Computed values

[r²SCAN] titanium(III) nitride (Fm-3m, no. 225), (100) cleavage with V replacing Ti atoms at the fracture plane, V coverage 2.79 nm⁻², i.e. 1 per 4 surface primitive cells, neutral supercell, 2.12 Å interplanar spacing at the cut, both fracture faces terminated by Ti and N: decohesion stress at 0.25 Å opening without atomic relaxation = 30.1 GPa, decohesion stress at 0.38 Å opening without atomic relaxation = 32.4 GPa, decohesion stress at 0.45 Å opening without atomic relaxation = 32.0 GPa, decohesion stress at 0.65 Å opening without atomic relaxation = 27.6 GPa, decohesion stress at 0.9 Å opening without atomic relaxation = 19.8 GPa, decohesion stress at 1.4 Å opening without atomic relaxation = 8.13 GPa
[r²SCAN] germanium (Fd-3m, no. 227), cleavage fracture on (111) planes, cut across the 2.46 Å interlayer gap: decohesion stress at 0.15 Å opening without atomic relaxation = 8.12 GPa, decohesion stress at 0.3 Å opening without atomic relaxation = 14.3 GPa, decohesion stress at 0.45 Å opening without atomic relaxation = 16.5 GPa, decohesion stress at 0.6 Å opening without atomic relaxation = 16.9 GPa, decohesion stress at 0.8 Å opening without atomic relaxation = 16.5 GPa, decohesion stress at 1.05 Å opening without atomic relaxation = 14.4 GPa
[r²SCAN] Mo (Im-3m), cleavage through a sheet of Ti on Mo sites in the (100) plane, 2.52 Ti per nm² or 1 per 4 primitive cells of the plane, neutral cell, cut between atomic planes 1.58 Å apart (remark: r2SCAN probably overstates the clean faces' magnetism): decohesion stress at 2.2 Å opening without atomic relaxation = 11.9 GPa
[r²SCAN] Cu (Fm-3m), cleavage through a sheet of interstitial F in the (100) plane, 3.92 F per nm² or 1 per 4 primitive cells of the plane, neutral cell, cut between atomic planes 1.79 Å apart: decohesion stress at 0.25 Å opening without atomic relaxation = 11.8 GPa, decohesion stress at 0.45 Å opening without atomic relaxation = 14.1 GPa, decohesion stress at 0.49 Å opening without atomic relaxation = 14.1 GPa, decohesion stress at 0.65 Å opening without atomic relaxation = 13.5 GPa, decohesion stress at 0.9 Å opening without atomic relaxation = 11.3 GPa, decohesion stress at 1.4 Å opening without atomic relaxation = 6.70 GPa
[r²SCAN] yttrium (P6₃/mmc, no. 194), cleavage fracture on (10-11) planes, cut across the 2.32 Å interlayer gap (remark: a lower, probably false magnetic state was set aside): decohesion stress at 1.05 Å opening without atomic relaxation = 8.77 GPa, decohesion stress at 1.4 Å opening without atomic relaxation = 8.16 GPa, decohesion stress at 1.9 Å opening without atomic relaxation = 6.57 GPa, decohesion stress at 2.6 Å opening without atomic relaxation = 4.25 GPa, decohesion stress at 3.6 Å opening without atomic relaxation = 1.76 GPa